DFT results

According to r2SCAN+rVV10, SrIn2Ta2O7 [C2/m] has a bulk modulus of 86 GPa.
At the r2SCAN+rVV10 level, UBiPo [I4/mmm] shows a density of 11.39 g/cm³, an energy above competing phases of 14 meV/atom, a cohesive energy of 4.27 eV/atom and a states at Fermi level of 0.36 per eV per atom.